DFT (r2SCAN) gives the (210) facet of cubic Al2 Ni8 Sc3 Zn3 (space group Pm-3m, cubic) (spin-restricted) an E_surf of 1.86 J/m^2.

r2SCAN+rVV10 predicts that the (011) facet of monoclinic Ag2 O3 Se1 (space group P2_1/c, monoclinic) has an E_surf of 0.47 J/m^2.

DFT (PBEsol) predicts that the (110) facet of tetragonal Be4 Cr1 H4 (space group I4/mmm, tetragonal) (spin-restricted) has an E_surf of 1.84 J/m^2.

DFT (r2SCAN) gives the (101) facet of tetragonal Ge1 O4 Tc1 (space group I4_1md, tetragonal) (remark: may be polar) an E_surf of 1.37 J/m^2.

DFT (r2SCAN) gives the (10-13) facet of trigonal Fe2 Mg2 O9 Tc2 (space group P-3c1, trigonal) an E_surf of 1.51 J/m^2.

DFT (r2SCAN) gives the (311) facet of cubic Ca1 O4 Sc2 (space group Fd-3m, cubic) an E_surf of 1.37 J/m^2.

r2SCAN+rVV10 predicts that the (101) facet of tetragonal Cu3 Ga2 In3 P2 S6 (space group I-42m, tetragonal) has an E_surf of 0.71 J/m^2.

DFT (r2SCAN) gives the (111) surface of Mn22GaB6 (space group F-43m) an E_surf of 1.87 J/m^2.

DFT (r2SCAN) gives the (10-12) surface of MoN2 (space group P-6m2) (remark: may be polar) an E_surf of 2.49 J/m^2.

DFT (r2SCAN) predicts that the (21-31) surface of Ni12Ga7GeAs4 (space group P-6m2) (no spin) has an E_surf of 1.38 J/m^2.

DFT (r2SCAN) gives the (101) facet of orthorhombic Pd2 V1 (space group Pnma, orthorhombic) an E_surf of 1.84 J/m^2.

r2SCAN+rVV10 predicts that the (20-21) surface of Cs2Ga6Ge3Te14 (space group P-3m1) has an E_surf of 0.39 J/m^2.